DFT results

CdPbSe2 in P3m1, no. 156, at 8 GPa by r2SCAN (remark: doubtful) → electron band mass 0.76 m_0